At the r2SCAN meta-GGA level, Zn substituting for Pd in CoPdNi2 (P-6m2) (1 in 9) shows a substitutional energy of -1.1 eV.